r²SCAN run on tetragonal HfScNi₂Al₁₀ (space group I4/mmm, No. 139) (remark: doubtful) finished: energy of mixing ΔE_mix (reference states: HfNiAl₅ and ScNiAl₅, both in space group P4/mmm) = -0.660 meV atom⁻¹